- MgRu₂P₂ in I4/mmm: DFT-r2SCAN (remark: metallic, and in good metals electrons carry most of the heat) B/G 2.35, longitudinal wave speed cL 6.47 km/s, shear-wave speed cs 3.37 km/s, average sound speed v_avg 3.77 km/s, Debye temperature TD 458 K, theoretical minimum κL 1.2 W m⁻¹ K⁻¹
- BCAO (BaCo₂(AsO₄)₂) in R3̄: r2SCAN+U B/G 1.63, longitudinal wave speed cL 4.84 km/s, shear-wave speed cs 2.81 km/s, average sound speed v_avg 3.12 km/s, Debye temperature TD 394 K, theoretical minimum κL 1.0 W m⁻¹ K⁻¹
- Ag₃Mg₄F₁₂ in Im3̄: DFT-r2SCAN (remark: metallic, and in good metals electrons carry most of the heat) B/G 2.34, longitudinal wave speed cL 5.60 km/s, shear-wave speed cs 2.92 km/s, average sound speed v_avg 3.27 km/s, Debye temperature TD 422 K, theoretical minimum κL 1.2 W m⁻¹ K⁻¹
- TmAlGe in Cmcm: DFT-r2SCAN (remark: metallic, and in good metals electrons carry most of the heat) B/G 1.45, longitudinal wave speed cL 4.82 km/s, shear-wave speed cs 2.89 km/s, average sound speed v_avg 3.20 km/s, Debye temperature TD 354 K, theoretical minimum κL 0.82 W m⁻¹ K⁻¹
- Ba₂InAl in Imm2: DFT-r2SCAN (remark: metallic, and in good metals electrons carry most of the heat) B/G 1.72, longitudinal wave speed cL 3.18 km/s, shear-wave speed cs 1.82 km/s, average sound speed v_avg 2.02 km/s, Debye temperature TD 183 K, theoretical minimum κL 0.35 W m⁻¹ K⁻¹
- CaAl₄S₇ in Pmn2₁: DFT-r2SCAN B/G 1.23, longitudinal wave speed cL 4.61 km/s, shear-wave speed cs 2.88 km/s, average sound speed v_avg 3.17 km/s, Debye temperature TD 328 K, theoretical minimum κL 0.69 W m⁻¹ K⁻¹
- Nb₂Te₃ in C2/m: r2SCAN+rVV10 (remark: metallic, and in good metals electrons carry most of the heat) B/G 1.66, longitudinal wave speed cL 3.63 km/s, shear-wave speed cs 2.10 km/s, average sound speed v_avg 2.33 km/s, Debye temperature TD 238 K, theoretical minimum κL 0.51 W m⁻¹ K⁻¹
- Pt₂AlO₆ in Pnnm: DFT-r2SCAN (remark: metallic, and in good metals electrons carry most of the heat) B/G 2.01, longitudinal wave speed cL 5.83 km/s, shear-wave speed cs 3.19 km/s, average sound speed v_avg 3.56 km/s, Debye temperature TD 485 K, theoretical minimum κL 1.4 W m⁻¹ K⁻¹
- BaCrC in P4/nmm: r2SCAN+rVV10 (remark: metallic, and in good metals electrons carry most of the heat) B/G 2.16, longitudinal wave speed cL 3.68 km/s, shear-wave speed cs 1.97 km/s, average sound speed v_avg 2.20 km/s, Debye temperature TD 233 K, theoretical minimum κL 0.54 W m⁻¹ K⁻¹
- Ta₄BSe₅ in C2/m: DFT-r2SCAN (remark: metallic, and in good metals electrons carry most of the heat) B/G 1.40, longitudinal wave speed cL 3.96 km/s, shear-wave speed cs 2.40 km/s, average sound speed v_avg 2.65 km/s, Debye temperature TD 293 K, theoretical minimum κL 0.67 W m⁻¹ K⁻¹
- ZrAsS in Immm: DFT-r2SCAN (remark: metallic, and in good metals electrons carry most of the heat) B/G 1.53, longitudinal wave speed cL 5.95 km/s, shear-wave speed cs 3.52 km/s, average sound speed v_avg 3.90 km/s, Debye temperature TD 432 K, theoretical minimum κL 1.0 W m⁻¹ K⁻¹
- C5H8NO4Tl in P21: r2SCAN+rVV10 B/G 2.34, longitudinal wave speed cL 3.23 km/s, shear-wave speed cs 1.68 km/s, average sound speed v_avg 1.88 km/s, Debye temperature TD 264 K, theoretical minimum κL 0.82 W m⁻¹ K⁻¹
- MoNi2Si2 in P4/mbm: DFT-r2SCAN (remark: metallic, and in good metals electrons carry most of the heat) B/G 1.91, longitudinal wave speed cL 7.23 km/s, shear-wave speed cs 4.02 km/s, average sound speed v_avg 4.47 km/s, Debye temperature TD 584 K, theoretical minimum κL 1.6 W m⁻¹ K⁻¹
- BaP₁₀ in Cmc2₁: DFT-r2SCAN B/G 1.43, longitudinal wave speed cL 4.44 km/s, shear-wave speed cs 2.67 km/s, average sound speed v_avg 2.95 km/s, Debye temperature TD 309 K, theoretical minimum κL 0.67 W m⁻¹ K⁻¹
- La2Zn3Si6 in Cmcm: DFT-r2SCAN (remark: metallic, and in good metals electrons carry most of the heat) B/G 1.42, longitudinal wave speed cL 5.65 km/s, shear-wave speed cs 3.41 km/s, average sound speed v_avg 3.77 km/s, Debye temperature TD 418 K, theoretical minimum κL 0.96 W m⁻¹ K⁻¹
- Ti2CrIr in P4/mmm: DFT-r2SCAN (remark: metallic, and in good metals electrons carry most of the heat) B/G 1.79, longitudinal wave speed cL 5.77 km/s, shear-wave speed cs 3.27 km/s, average sound speed v_avg 3.63 km/s, Debye temperature TD 444 K, theoretical minimum κL 1.2 W m⁻¹ K⁻¹
- La₂AlN₃ in C2/c: DFT-r2SCAN B/G 2.03, longitudinal wave speed cL 5.96 km/s, shear-wave speed cs 3.25 km/s, average sound speed v_avg 3.62 km/s, Debye temperature TD 434 K, theoretical minimum κL 1.1 W m⁻¹ K⁻¹
- Sr₅Si₃ in I4/mcm: DFT-r2SCAN (remark: metallic, and in good metals electrons carry most of the heat) B/G 1.43, longitudinal wave speed cL 4.43 km/s, shear-wave speed cs 2.67 km/s, average sound speed v_avg 2.95 km/s, Debye temperature TD 275 K, theoretical minimum κL 0.53 W m⁻¹ K⁻¹
- Sr₂Ni₃GaGe₄ in P4̄m2: DFT-r2SCAN (remark: metallic, and in good metals electrons carry most of the heat) B/G 2.06, longitudinal wave speed cL 4.72 km/s, shear-wave speed cs 2.57 km/s, average sound speed v_avg 2.86 km/s, Debye temperature TD 326 K, theoretical minimum κL 0.80 W m⁻¹ K⁻¹
- CaAg2GeF8 in P2/m: DFT-r2SCAN B/G 2.52, longitudinal wave speed cL 3.29 km/s, shear-wave speed cs 1.67 km/s, average sound speed v_avg 1.88 km/s, Debye temperature TD 228 K, theoretical minimum κL 0.61 W m⁻¹ K⁻¹
- La₄Ni₃Sn₈ in Pmm2: DFT-r2SCAN (remark: metallic, and in good metals electrons carry most of the heat) B/G 1.87, longitudinal wave speed cL 4.08 km/s, shear-wave speed cs 2.28 km/s, average sound speed v_avg 2.54 km/s, Debye temperature TD 259 K, theoretical minimum κL 0.56 W m⁻¹ K⁻¹
- MnCo₄Al₃ in Pmmm: DFT-r2SCAN (remark: metallic, and in good metals electrons carry most of the heat) B/G 1.44, longitudinal wave speed cL 7.02 km/s, shear-wave speed cs 4.22 km/s, average sound speed v_avg 4.66 km/s, Debye temperature TD 615 K, theoretical minimum κL 1.7 W m⁻¹ K⁻¹
- V₅GeSi₂ in I4/mcm: DFT-r2SCAN (remark: metallic, and in good metals electrons carry most of the heat) B/G 1.55, longitudinal wave speed cL 7.80 km/s, shear-wave speed cs 4.59 km/s, average sound speed v_avg 5.09 km/s, Debye temperature TD 640 K, theoretical minimum κL 1.7 W m⁻¹ K⁻¹
- Pd₄Pt₂Zn in C2/m: DFT-r2SCAN (remark: metallic, and in good metals electrons carry most of the heat) B/G 3.52, longitudinal wave speed cL 4.43 km/s, shear-wave speed cs 2.01 km/s, average sound speed v_avg 2.26 km/s, Debye temperature TD 275 K, theoretical minimum κL 0.78 W m⁻¹ K⁻¹